Simulation summary

r²SCAN predicts that an In atom (bonded to 5 O; 3.11 Å from the defect) at interstitial H (charge -1; as a hydroxyl; nearest metals In at 2.8 Å, In at 2.9 Å, Ga at 2.9 Å, In at 3.0 Å and In at 3.1 Å) in amorphous In-Ga oxide (In:Ga = 2:1) (remark: such values missed their lab check, which had only other elements; a learned potential made the glass; metals trap two of the electrons, and in HSE06 such forms are almost never as stable as charge +1; includes a lasting rearrangement of the glass) has a quadrupole coupling C_Q of ¹¹⁵In of 334 MHz and a field-gradient asymmetry η of 0.41.
r2SCAN on HSE06 geometries predicts that Nb incorporated on the Al sublattice in α-Al2O3 (#167) (charge +1, spin 1/2, about C1 symmetry, nucleus: Al with 6 O at 1.84 to 1.98 Å, 3.29 Å from the atom with the most spin) (remark: the isotropic part lacks core polarization) has an isotropic ²⁷Al hyperfine coupling a of 21.8 MHz and an axial ²⁷Al hyperfine coupling b (A∥ = a + 2b) of 1.38 MHz.
harmonic transition-state theory on optB88-vdW//rev-vdW-DF2 predicts that the reaction NbF5* → NbF4* + F* on Si-terminated NbSi2(10-12) precovered with 13.7 Si per nm² (1.53 nm² cell) (remark: the same calculation in rev-vdW-DF2 missed its lab check on clean surfaces' barriers; the layer has a lower arrangement that the search missed; may be too fast, as any rise to the separated fragments isn't counted) has a log10 of the reaction probability per collision from the gas (300 °C) of 0.0.
RPBE on r2SCAN geometries gives Ca incorporated on the Al sublattice in AuAl2 (#225) (element-rich limits at μi = μi(pure element) or where a vacancy formation energy reaches zero, other compounds neglected) (remark: not checked against measurements; may not be converged with the cell's size) a solution energy (Au-rich, Ca from bulk Ca) of 0.08 eV and a solution energy (Al-rich, Ca from bulk Ca) of 0.71 eV.
r2SCAN+rVV10 on rev-vdW-DF2 geometries gives an ordered monolayer of the thiol C12H26S (R-SH → RS* + ½ H2, R = dodecyl) on Cu(110) (clean surface) (remark: this kind of calculation missed its lab check; without the metal adatoms that real thiolates bind) a packing density with the lowest energy per molecule (out of 3.72, 4.46 and 5.58) of 4.46 molecules/nm².
B3LYP-D4/C-PCM gives the first transition state in the aqueous cleavage of the Nb-N bond of NbO(OH)2-NHNbO(OH)2 (a cluster model of the oxidised surface of a nitride of Nb) by F⁻ (3 further explicit waters, etchant at 1 mol/L, a path on which the metal first binds the new group; at this point: Nb-F forms) a magnitude of the imaginary frequency of 103 cm-1.
r2SCAN molecular dynamics gives a recoiling B atom in BN (F-43m) (bonded to 4 N, 184-atom cell at 0 K, kicked along [0.27 -0.77 1], 48° from pointing at a bonded neighbour, on a line that passes 0.6 Å from the B atom 2.5 Å ahead) a greatest kinetic energy of any other atom (after a recoil of 11.9 eV) of 1.6 eV, a greatest kinetic energy of any other atom (after a recoil of 14.3 eV) of 1.6 eV, a greatest kinetic energy of any other atom (after a recoil of 17.2 eV) of 1.8 eV, a greatest kinetic energy of any other atom (after a recoil of 20.6 eV) of 4.1 eV, a greatest kinetic energy of any other atom (after a recoil of 24.8 eV) of 2.2 eV and a greatest kinetic energy of any other atom (after a recoil of 27.1 eV) of 5.0 eV.
ωB97M-V/SMD//B3LYP-D4 with 12 explicit outer waters gives the solution-phase reaction [WO3(OH)]⁻ + C6H6O3 ⇌ [WO2(C6H5O3)(OH)2]⁻ in water (ligand, in any protonation state: maltolate) (remark: not checked against measurements, and ωB97M-V/SMD's mean absolute error on binding constants is 2.5 log units) a log10 of the equilibrium constant at 25 °C of 7.0 and a standard Gibbs energy of reaction at 25 °C of -40.1 kJ/mol.
RPBE predicts that a periodically ordered alloy containing 1 B_Al per 4 Al lattice sites in AlN (#186) (wurtzite structure, neutral Al3BN4 cell of symmetry Cm, B fills whole (0001) planes, in tension along [0001], other stresses relaxed) (remark: not checked against measurements; the cell distorts with no load, and only one orientation of that was followed; B has broken a bond, so the cell is no longer wurtzite; earlier instabilities weren't tested) has an ideal tensile strength (first peak of the true stress) of 46.7 GPa, an engineering tensile strain at the peak stress of 16.3 % and a change in the ideal tensile strength from the pure host's of 31.4 %.
PBEsol predicts that C incorporated on the S sublattice paired with Re incorporated on the Mo sublattice in molybdenite (MoS2) (#194) (2H, expt. lattice constants, q = -1, Cs defect symmetry) has a bond length C-Re (at the defect) of 1.976 Å.
HSE06 ΔSCF on r2SCAN geometries gives a missing Se atom paired with a H interstitial in zinc-blende ZnSe (#216) (charge -1, atom: Se with 4 Zn at 2.43 to 2.86 Å, 3.7 Å from the defect) (remark: such values missed their lab check, which had only other elements) a core-level Se 3d binding-energy shift (relative to the perfect crystal) of -0.54 eV.
r2SCAN+rVV10 predicts that a short-circuited Mo(110)/Hf0.5Zr0.5O2(001)/Mo(110) capacitor with a polar Pca2_1 film (8 cation planes thick, ordered alloy, bcc Mo strained to fit the film, abrupt single-domain model, polarization counted from cubic fluorite, with Ru in place of the metal of the electrode's first plane at its top interface, polarized toward the top interface, planes counted from the interface that the polarization points away from) (remark: not checked against measurements; an electrode reconstructed) has an out-of-plane polar cation-anion offset in cation plane 2 of 0.31 Å, an out-of-plane polar cation-anion offset in cation plane 3 of 0.32 Å, an out-of-plane polar cation-anion offset in cation plane 4 of 0.33 Å, an out-of-plane polar cation-anion offset in cation plane 5 of 0.33 Å, an out-of-plane polar cation-anion offset in cation plane 6 of 0.34 Å and an out-of-plane polar cation-anion offset in cation plane 7 of 0.35 Å.
dielectric-dependent range-separated hybrid r2SCAN gives W_Te defect in a free-standing 2H-MoTe2 monolayer (remark: such values missed their lab check) a transition level above valence band (+2/+1) of -0.08 eV, a transition level below conduction band (+2/+1) of 1.98 eV, a transition level relative to the vacuum level (+2/+1) of -5.47 eV, a transition level above valence band (+1/0) of 0.63 eV, a transition level below conduction band (+1/0) of 1.27 eV and a transition level relative to the vacuum level (+1/0) of -4.76 eV.
r²SCAN predicts that substitutionally Sb-doped Zn2SnO4 (P4122) (12.5% of Zn sites, 3.1×10²¹ cm⁻³) (charge-neutral periodic doping, site bonded to 4 oxygen atoms, cell fixed to the undoped r2SCAN lattice, dopant site symmetry 2, no spin-orbit interaction) (remark: not checked against measurements; its carriers are neither clearly free nor bound) has a mean energy of the Sb p level in the conduction band (above the valence band edge) of 5.08 eV, a bottom of the Sb p level in the conduction band (above the valence band edge) of 4.17 eV, a top of the Sb p level in the conduction band (above the valence band edge) of 5.87 eV, a filling of the Sb p level in the conduction band of 0.0 % and a share on Sb of the Sb p level in the conduction band of 37 %.
r2SCAN+rVV10//rev-vdW-DF2 gives CHCF2 on Ir(100) (remark: the same calculation in rev-vdW-DF2 missed its lab check) a formation energy (against CH4(g), HF(g) and H2(g)) of 2.57 eV.
RPBE//rev-vdW-DF2 gives the reaction Ru(PhEt)* → Ru* + PhEt* on Ru(10-11) (PhEt: ethylbenzene) (remark: DFT didn't follow the whole path) an activation barrier from the adsorbed reactant of 1.29 eV.
HSE06 predicts that Co on Al's site in InAlP2 (P-4m2) has a distance from the Co atom to its nearest neighbour, P (charge 0) of 2.36 Å, a displacement of the Co atom from the lattice site (charge 0) of 0.03 Å, a distance from the Co atom to its nearest neighbour, P (charge -1) of 2.38 Å and a displacement of the Co atom from the lattice site (charge -1) of 0.00 Å.
PBEsol on r2SCAN geometries predicts that Mn diffusion by exchange with a vacancy in HfB2 (#191) (substitutional on the Hf site, paired with V_Hf) (remark: not checked against measurements; activation energies built on it missed their lab check) has a migration barrier (within the (001) plane) of 5.40 eV, a upper bound on the migration barrier (in all three dimensions) of 8.84 eV and a top of the highest hop in which the guest moves (above the lowest guest-vacancy pair) of 2.68 eV.
r2SCAN+rVV10 predicts that tetragonal (P42/nmc) ZrO2 with Mg on 3.12% of the cation sites and W on 3.12% of the cation sites (stress-free, one quasi-random Zr30MgWO64 cell) (remark: this method missed its lab check) has an energy relative to the polar Pca21 phase of 15.9 meV per formula unit.
HSE06 predicts that B incorporated on the Ga sublattice paired with Cd incorporated on the Ga sublattice in hexagonal GaN (lowest-energy configuration for each charge state) (remark: not checked against measurements) has a relaxation volume (charge -1, Fermi level at the valence band top) of -5.1 Å³, a relaxation volume (charge -1, Fermi level at the conduction band bottom) of -11.2 Å³, a slope of the formation energy with tensile biaxial strain in the (001) plane (charge -1, Fermi level at the valence band top) of 110 meV/%, a slope of the formation energy with tensile strain under uniaxial stress along [100] (charge -1, Fermi level at the valence band top, minimum over orientations) of 14 meV/% and a slope of the formation energy with tensile strain under uniaxial stress along [100] (charge -1, Fermi level at the valence band top, maximum over orientations) of 51 meV/%.
r2SCAN ΔSCF on r2SCAN+rVV10 geometries predicts that a C atom (bonded to 3 H and C; one of 6 alike) of intact adsorbed SiH2(NHtBu)2 on pristine C54 TiSi2(001) (adsorption density 0.64 nm⁻²) (remark: not checked against measurements; the thin slab distorts; the surface is metastable, as it has a lower form; at best metastable, as a reacted form is lower; the hole is probably overscreened in this small cell) has a core-level C 1s binding-energy shift (relative to C bonded to 3 H and C in gaseous SiH2(NHtBu)2, after adding the adsorbate-free surface's work function) of -0.95 eV and a final-state (screening) part of the C 1s shift (relative to C bonded to 3 H and C in gaseous SiH2(NHtBu)2, after adding the adsorbate-free surface's work function) of -1.75 eV.
HSE06 on r2SCAN geometries predicts that an O atom (bonded to 3 Ga; 3.64 Å from the defect) at an O vacancy (charge +2; the missing O was bonded to 1 In, 2 Ga and 1 Zn; nearest metals Ga at 1.9 Å, Zn at 2.2 Å, In at 2.3 Å, Ga at 2.4 Å and Ga at 3.5 Å) in amorphous mixed oxide of indium, gallium and zinc in the atomic proportions 1:4:1 (remark: such values missed their lab check; a learned potential made the glass; includes a lasting rearrangement of the glass) has a quadrupole coupling C_Q of ¹⁷O of 5.04 MHz.
r2SCAN on HSE06 geometries gives F incorporated on the O sublattice paired with F incorporated on the O sublattice in monoclinic ZrO2 (#14) (charge +1, spin 1/2, on the O site with 3 Zr at a mean 2.09 Å and the O site with 3 Zr at a mean 2.09 Å, about C1 symmetry, nucleus: O with 4 Zr at 2.13 to 2.30 Å, 2.13 Å from the atom with the most spin) a quadrupole coupling eQVzz/h of ¹⁷O of 0.51 MHz and a net spin on the atom (in its Voronoi cell) of 0.074 electrons.
PBEsol ΔSCF on r2SCAN geometries gives an O atom (bonded to 3 Hf at 1.99 to 2.19 Å; 2.2 Å from the defect's centre; 3.6 Å into the amorphous HfO2 from the electrode's outer plane) at interstitial F (1.7 Å into the amorphous HfO2 from the electrode's outer plane) in a stack of amorphous HfO2 layer between (001)-oriented TiN electrodes (remark: atoms' shifts narrowly missed their lab check; one small model of the interface; the stack has a lower, rebuilt form; includes a wider rearrangement of the stack; atoms move off their sites; the shift's zero is unsure by a few tenths of an eV) a core-level O 1s binding-energy shift (relative to the mean line 3 to 5.5 Å from the metal in the amorphous HfO2 without the defect) of -0.40 eV, an initial-state part of the O 1s shift (relative to the mean line 3 to 5.5 Å from the metal in the amorphous HfO2 without the defect) of -0.54 eV and a final-state (screening) part of the O 1s shift (relative to the mean line 3 to 5.5 Å from the metal in the amorphous HfO2 without the defect) of 0.14 eV.